Formula  Space group  System  experimental value  Functional  Remark  Result
TiTaGe2Si2  C2  -  -  PET-OMAD-S (machine-learned potential)  without LO-TO splitting  highest-frequency Γ mode without LO–TO splitting 368 cm-1
W5Mo2  C2/m  (001) slab, thickness t = 15.8 Å  -  optB88-vdW  -  vacuum work function 3.54 eV
half-Heusler HfPtGe  F-43m  -  -  DFT (r2SCAN)  -  calculated band-gap energy 1.32 eV
copper vanadium selenide  P-43m  neutral missing copper atom (Va_{Cu}), 32-atom supercell, elemental reference states  -  PET-OMat-S (machine-learned potential)  -  defect formation enthalpy ΔHf 0.66 eV
polar orthorhombic zirconia  -  (100) slab, thickness t = 8.0 Å  ZrO2 (phase not stated): electron affinity = 2.4 eV  HSE06@PBE  -  electron affinity χ 2.79 eV
zinc metastannate  C2/m  -  -  DFT-PBE  -  bulk modulus 118 GPa
Ba2TiPbO6  Fm-3m  N substituting for O, 16.7% N  -  DFT (r2SCAN)  -  calculated largest energy gap near the Fermi level 0.476 eV; calculated highest occupied to lowest unoccupied eigenvalue gap 0.000 eV
TaNbC2  P-6m2  (11-20) surface, 4.5 Å film  -  DFT-PBE  -  mean density of states in a window of roughly ±0.2 eV centred on EF 0.603 states/eV per atom
molybdenum mononitride  P63/mmc  neutral missing nitrogen atom (V_{N}), supercell size: 32 atoms  -  DFT (r2SCAN)  -  mean density of states in a window of roughly ±0.4 eV centred on EF 0.419 states/eV per atom
SrBiO2I  Cmcm  (100) slab, thickness t = 11.7 Å  -  DFT (r2SCAN)  -  mean nearest-neighbour (NN) spacing 2.449 Å; film thickness measured between the outermost atomic centers 11.97 Å; shortest interatomic distance 2.066 Å
Ni3Pd5Ag2Cu2In4  Cm  -  -  DFT-PBEsol  -  theoretical density 10.54 g/cc; mean nearest-neighbour (NN) spacing 2.663 Å; cell length a 11.01 Å; cell length b 8.948 Å; c-axis lattice parameter 5.562 Å; β (conventional cell) 119.8 °
Sb4S3SeTe2  Pm  two-dimensional crystal, 3-layer-thick film  -  PBE+D3(BJ)  doubtful  electron affinity χ 4.46 eV
W2MoSi6  Fmmm  -  -  revPBE  doubtful  mean density of states in a window of roughly ±0.2 eV centred on EF 0.080 states/eV per atom
ScAlN2  P3m1  -  -  PET-OMAD-S (machine-learned potential)  -  V/N 12.3 A^3/atom
Al4P2S3  P-6m2  -  -  DFT-PBE  -  formation energy per atom -0.48 eV/atom
Zr4CN  Cmmm  (010) slab, thickness t = 3.8 Å  -  DFT-PBEsol  -  mean density of states in a window of roughly ±0.2 eV centred on EF 0.976 states/eV per atom
K4AgAuSb2  C2/m  neutral gold-on-silver antisite (Au_{Ag}), supercell size: 32 atoms  -  HSE06@PBE  doubtful  calculated largest energy gap near the Fermi level 1.515 eV
Cu  Fm-3m  (001) surface, 7.1 Å film  work function = 4.6 eV (single crystal, (001) face)  PBE+D3(BJ)  -  vacuum work function 4.51 eV
HfAl3  C2/m  neutral Hf vacancy, 32-atom cell  -  LAK  -  mean density of states in a window of roughly ±0.4 eV centred on EF 0.266 states/eV per atom
Ag  Fm-3m  neutral Ag interstitial, 27-atom cell, from the pure elements  -  SCC-DFTB (tight binding)  -  defect formation enthalpy ΔHf 2.10 eV
MoGeSi  P21/m  (010) slab, thickness t = 5.1 Å  -  DFT-PBE  -  mean nearest-neighbour (NN) spacing 2.517 Å; film thickness measured between the outermost atomic centers 3.887 Å; shortest interatomic distance 2.438 Å
pyrite-type copper diselenide  -  (001) slab, thickness t = 9.0 Å  -  DFT (LDA)  -  mean density of states in a window of roughly ±0.2 eV centred on EF 0.647 states/eV per atom
CdTe  -  (110) film, about 9 Å thick, with Se for the outermost Te  -  HSE06@PBE  -  electron affinity χ 4.05 eV
Y2Al3SnSi  Cm  (010) slab, thickness t = 6.2 Å  -  DFT-PBEsol  -  vacuum work function 3.92 eV